Calculated properties

La₂Pd₃Zn₆ (P6̄2m) by r²SCAN => electric field gradient Vzz at La 2.49 ×10²¹ V/m², asymmetry parameter of the electric field gradient at La 0.00, size of the La NMR quadrupolar coupling CQ 12.4 MHz, highest pure quadrupole resonance frequency of lanthanum 2.66 MHz, electric field gradient Vzz at Pd -10.2 ×10²¹ V/m², asymmetry parameter of the electric field gradient at Pd 0.72